1. 3C-SiC, Er_Si center, q = -1, defect density 1×10²⁰ cm⁻³, without phonon-carrier scattering: r2SCAN + T-matrix and Boltzmann transport (remark: this method missed its lab check on dopants that give free carriers; the defect's scattering is probably a little low) average phonon-defect relaxation rate 1/τ at 2 THz, force-constant change only 0.34 ns⁻¹, average phonon-defect relaxation rate 1/τ at 3 THz, force-constant change only 2.1 ns⁻¹, average phonon-defect relaxation rate 1/τ at 4 THz, force-constant change only 9.5 ns⁻¹, average phonon-defect relaxation rate 1/τ at 6 THz, force-constant change only 190 ns⁻¹, average phonon-defect relaxation rate 1/τ at 8 THz, force-constant change only 160 ns⁻¹, average phonon-defect relaxation rate 1/τ at 12 THz, force-constant change only 41 ns⁻¹